First-principles data

## gaseous ZnCl(OiPr), name: chloro(isopropoxo)zinc
ωB97M-V//ωB97X-D3(BJ) results
remark: not checked against measurements; the ion is at best metastable
IE_ad: 9.36 eV